Computed values

## amorphous In-Ga oxide (In:Ga = 1:5), O atom (bonded to 3 Ga; 2.98 Å from the defect) at an O vacancy holding one H (charge +1; as H on metal; the missing O was bonded to 3 Ga; nearest metals Ga at 2.0 Å, Ga at 2.1 Å, Ga at 2.2 Å, In at 3.5 Å and In at 3.7 Å)
LAK on r2SCAN geometries results
remark: such values missed their lab check; a learned potential made the glass
electric quadrupole coupling constant C_Q of the O-17 nucleus: 6.06 MHz

## amorphous phase of In-Ga-Zn-O with 2:1:3 cation stoichiometry, O atom (bonded to 1 In and 3 Zn; to 1 In and 2 Zn without the defect; 2.95 Å from the defect) at interstitial H (charge -1; as H on metal; nearest metals Zn at 1.7 Å, Zn at 1.7 Å, Zn at 2.6 Å, Zn at 2.7 Å and Zn at 3.0 Å)
HSE06 on r2SCAN geometries results
remark: such values missed their lab check; a learned potential made the glass; usually not the lowest form at this charge; includes a lasting rearrangement of the glass
electric quadrupole coupling constant C_Q of the O-17 nucleus: 2.16 MHz

## amorphous phase of In-Ga-Zn-O with 1:4:1 cation stoichiometry, O atom (bonded to 1 In, 1 Ga and 1 Zn at 1.86 to 2.20 Å), defect-free, quenched sample 3
r2SCAN with semicore states results
remark: such values missed their lab check; a learned potential made the glass; the sign means little, as η is near 1
electric quadrupole coupling constant C_Q of the O-17 nucleus: 5.06 MHz

## amorphous Ga-Zn oxide (Ga:Zn = 5:1), O atom (bonded to 3 Ga; 2.43 Å from the defect) at interstitial H (charge -1; as H on metal; nearest metals Ga at 1.6 Å, Ga at 2.3 Å, Ga at 2.8 Å, Ga at 2.9 Å and Zn at 3.0 Å)
LAK on r2SCAN geometries results
remark: such values missed their lab check; a learned potential made the glass; usually not the lowest form at this charge
electric quadrupole coupling constant C_Q of the O-17 nucleus: 5.11 MHz

## amorphous phase of In-Ga-Zn-O with 5:1:6 cation stoichiometry, O atom (of a hydroxyl; neighbours Zn at 1.99 Å (which has 4 O), Zn at 1.99 Å (4 O), In at 2.49 Å (4 O); H at 0.971 Å; 0.97 Å from the defect) at interstitial H (charge -1; as a hydroxyl; nearest metals Zn at 2.4 Å, Zn at 2.4 Å, In at 2.6 Å, In at 2.7 Å and Ga at 3.1 Å)
HSE06 on r2SCAN geometries results
remark: such values missed their lab check; a learned potential made the glass; it may ionize in a larger cell; metals trap two of the electrons, and in HSE06 such forms are almost never as stable as charge +1
electric quadrupole coupling constant C_Q of the O-17 nucleus: -6.35 MHz
quadrupolar asymmetry: 0.47

## amorphous phase of In-Ga-Zn-O with 10:1:1 cation stoichiometry, O atom (bonded to 2 In and 1 Ga; 3.33 Å from the defect) at an O vacancy (charge 0; the missing O was bonded to 2 In and 1 Ga; nearest metals In at 1.7 Å, Ga at 1.8 Å, In at 2.6 Å, Zn at 3.7 Å and Ga at 3.8 Å)
HSE06 on r2SCAN geometries results
remark: such values missed their lab check; a learned potential made the glass
electric quadrupole coupling constant C_Q of the O-17 nucleus: 5.04 MHz

## amorphous phase of In-Ga-Zn-O with 2:3:1 cation stoichiometry, O atom (bonded to 1 In and 2 Ga at 1.86 to 2.10 Å), defect-free, quenched sample 3
r2SCAN with semicore states results
remark: such values missed their lab check; a learned potential made the glass
electric quadrupole coupling constant C_Q of the O-17 nucleus: 4.06 MHz

## amorphous phase of In-Ga-Zn-O with 5:1:3 cation stoichiometry, O atom (bonded to 3 In; 3.82 Å from the defect) at interstitial H (charge -1; as a hydroxyl; nearest metals Zn at 2.3 Å, In at 2.6 Å, Ga at 2.8 Å, In at 2.9 Å and Zn at 3.0 Å)
LAK on r2SCAN geometries results
remark: such values missed their lab check; a learned potential made the glass; it may ionize in a larger cell; metals trap two of the electrons, and in HSE06 such forms are almost never as stable as charge +1
electric quadrupole coupling constant C_Q of the O-17 nucleus: 5.35 MHz

## amorphous In-Ga mixed oxide with a molar In-to-Ga ratio of 2:1, O atom (bonded to 2 In and 1 Ga; 3.08 Å from the defect) at an O vacancy (charge +2; the missing O was bonded to 2 In and 1 Ga; nearest metals Ga at 2.6 Å, In at 2.6 Å, In at 2.8 Å, In at 3.2 Å and In at 3.4 Å)
HSE06 on r2SCAN geometries results
remark: such values missed their lab check; a learned potential made the glass; includes a lasting rearrangement of the glass
electric quadrupole coupling constant C_Q of the O-17 nucleus: 6.19 MHz

## amorphous Ga-Zn mixed oxide with a molar Ga-to-Zn ratio of 1:5, O atom (bonded to 2 Ga and 1 Zn; 2.99 Å from the defect) at an O vacancy holding two H (charge 0; as two H on metals; the missing O was bonded to 2 Ga and 1 Zn; nearest metals Ga at 1.8 Å, Zn at 2.0 Å, Ga at 2.8 Å, Zn at 3.2 Å and Zn at 3.3 Å)
r2SCAN results
remark: such values missed their lab check; a learned potential made the glass; includes a lasting rearrangement of the glass
electric quadrupole coupling constant C_Q of the O-17 nucleus: 5.69 MHz
quadrupolar asymmetry: 0.61

## amorphous In-Ga mixed oxide with a molar In-to-Ga ratio of 1:2, O atom (bonded to 1 In and 3 Ga at 1.86 to 2.32 Å), defect-free, quenched sample 6
r2SCAN with semicore states results
remark: such values missed their lab check; a learned potential made the glass
electric quadrupole coupling constant C_Q of the O-17 nucleus: -4.46 MHz

## amorphous Ga-Zn mixed oxide with a molar Ga-to-Zn ratio of 2:1, O atom (bonded to 3 Ga at 1.84 to 2.10 Å), defect-free, quenched sample 8
r2SCAN with semicore states results
remark: such values missed their lab check; a learned potential made the glass
electric quadrupole coupling constant C_Q of the O-17 nucleus: 4.87 MHz

## amorphous In-Zn mixed oxide with a molar In-to-Zn ratio of 2:1, O atom (neighbours In at 2.14 Å (which has 5 O), In at 2.19 Å (5 O), In at 2.31 Å (4 O), In at 2.54 Å (6 O); 2.1 Å from the defect) at an O vacancy (charge 0; the missing O was bonded to 3 In; nearest metals In at 1.9 Å, In at 2.0 Å, In at 2.5 Å, Zn at 3.0 Å and Zn at 3.1 Å)
LAK on r2SCAN geometries results
remark: such values missed their lab check; a learned potential made the glass
electric quadrupole coupling constant C_Q of the O-17 nucleus: 2.91 MHz
quadrupolar asymmetry: 0.37

## amorphous phase of In-Ga-Zn-O with 3:2:1 cation stoichiometry, O atom (bonded to 1 In, 1 Ga and 1 Zn; 2.71 Å from the defect) at an O vacancy (charge 0; the missing O was bonded to 1 In, 2 Ga and 1 Zn; nearest metals In at 1.6 Å, Ga at 1.6 Å, Ga at 2.7 Å, Zn at 3.1 Å and Ga at 3.2 Å)
LAK on r2SCAN geometries results
remark: such values missed their lab check; a learned potential made the glass; the structure isn't a minimum in HSE06
electric quadrupole coupling constant C_Q of the O-17 nucleus: 5.39 MHz

## amorphous Ga-Zn oxide (Ga:Zn = 1:1), O atom (bonded to 2 Ga and 1 Zn at 1.82 to 1.92 Å), defect-free, quenched sample 3
LAK on r2SCAN geometries results
remark: such values missed their lab check; a learned potential made the glass
electric quadrupole coupling constant C_Q of the O-17 nucleus: 5.13 MHz

## amorphous In-Ga mixed oxide with a molar In-to-Ga ratio of 3:1, O atom (bonded to 2 In and 1 Ga; 2.60 Å from the defect) at an O vacancy (charge +2; the missing O was bonded to 2 In and 2 Ga; nearest metals Ga at 2.2 Å, Ga at 2.3 Å, In at 2.3 Å, In at 2.4 Å and Ga at 3.6 Å)
HSE06 on r2SCAN geometries results
remark: such values missed their lab check; a learned potential made the glass
electric quadrupole coupling constant C_Q of the O-17 nucleus: 4.91 MHz